First-principles data

* substrate-free HfO2 film with a thickness of 4 cation layers, cut parallel to the (001) plane of the polar Pca21 crystal, polar direction c, 26 Å² surface cell with 1 F⁻ attached to the positive face and 1 O exchanged for F on the negative face: r2SCAN+rVV10 (remark: not checked against measurements) average M–O_4c bond length on the positive polar face 2.17 Å, average q_Bader of O bound to 4 cations (P+ face) -1.34 e
* t-Hf0.5Zr0.5O2 (101) slab in vacuum (P42/nmc, 5 cation layers), indices based on a 3.6 × 3.6 × 5.2 Å unit cell, layered Hf/Zr ordering, 4 adsorbed HF per face, 45 Å² surface cell: r2SCAN+rVV10 (remark: not checked against measurements; it may have no barrier to the lower form; sensitive to the arrangement of H; only metastable) average bond length of 4-fold coordinated O at the surface with the higher vacuum level 2.22 Å, Bader charge averaged over O atoms bound to 4 cations on the face of higher vacuum level -1.32 e, mean bond length of H2O with 1 nearest-neighbour cation at the face of higher vacuum energy 2.35 Å, average net Bader charge of H2O with 1 cation neighbor at the higher-vacuum-level surface 0.04 e
* substrate-free ZrO2 film with a thickness of 8 cation layers, cut parallel to the (001) plane of the polar Pca21 crystal, polar direction c, 27 Å² surface cell with 1 F⁻ attached to the positive face and 1 O exchanged for F on the negative face: r2SCAN+rVV10 (remark: not checked against measurements) average M–O_4c bond length on the positive polar face 2.20 Å, average q_Bader of O bound to 4 cations (P+ face) -1.36 e